Calculations on a surface Rh atom (bonded to H and 9 Rh; level with the adsorbate-free surface's top heavy atom; one of 4 alike) beside reacted Si2H6 (split into H2Si2 (on Rh) and 4 × H (on Rh)) on bare Rh(111) surface (areal coverage of 1.01 per square nanometer) with PBEsol ΔSCF on r²SCAN+rVV10 geometries (remark: its lab check passed, but had no case like this; other products may be lower) yield a Rh 3d5/2 core-level binding energy (CLBE, Fermi-level reference, aligned to one measured peak) of 306.77 eV and a Rh 3d5/2 CLS relative to the substrate component of -0.45 eV.